First-principles data

hexagonal tantalum phosphide in P-6m2 by DFT (r2SCAN) -> V/N 15.8 Å3/atom
B3 beryllium sulfide, uniaxial strain ∥ [111]: +3% by DFT (PBEsol) -> V/N 14.4 Å3/atom